Li2PbGeS4 in I-42m was studied in HSE06+D3, where its volume equals 20 Å³/atom.